Computed values

Formula, Symmetry, Method, Result, observed
PtTiF6, R-3, r²SCAN, largest site-resolved magnetic moment 1.33 μB; saturation magnetisation μ_0M_s 0.00 T; energy of the lowest non-ferromagnetic order relative to the ferromagnetic state -13 meV per magnetic atom, -
orthorhombic iron beryllium germanide (Fe2BeGe2), "Pnma, no. 62", r²SCAN, largest site-resolved magnetic moment 2.16 μB; saturation magnetisation μ_0M_s 0.00 T; absolute DOS spin polarization at E_F 0.0 %; energy of the lowest non-ferromagnetic order relative to the ferromagnetic state -103 meV per magnetic atom, -
monoclinic silver ruthenium fluoride (AgRuF7), "C2/m, no. 12", r²SCAN, largest site-resolved magnetic moment 1.54 μB; saturation magnetisation μ_0M_s 0.00 T; energy of the lowest non-ferromagnetic order relative to the ferromagnetic state -5 meV per magnetic atom, -
cubic perovskite KMnF3, -, GGA-PBE, largest site-resolved magnetic moment 4.13 μB; saturation magnetisation μ_0M_s 0.00 T; energy of the lowest non-ferromagnetic order relative to the ferromagnetic state -73 meV per magnetic atom, "ordered moment = 5 μB (perovskite, for Mn)"